Calculated properties

* Nb2C (space group P-3m1): GGA-PBEsol PBEsol temperature derivative of pressure at constant volume and 300 K 3.06 MPa/K, absolute value of the average CLTE at 300 K, calculated with PBEsol 4.5 ppm/°C
* LiTlI2 (space group I4/mcm): GGA-PBEsol PBEsol temperature derivative of pressure at constant volume and 300 K 2.79 MPa/K
* AgZn₂ (space group No. 227): GGA-PBEsol PBEsol temperature derivative of pressure at constant volume and 300 K 7.79 MPa/K, B(α_V/3)² at 300 K calculated with PBEsol 58.5 J/(m³ K²)
* PrRu₂B₂ (space group No. 70): GGA-PBEsol PBEsol temperature derivative of pressure at constant volume and 300 K 2.76 MPa/K, absolute value of the average CLTE at 300 K, calculated with PBEsol 5.0 ppm/°C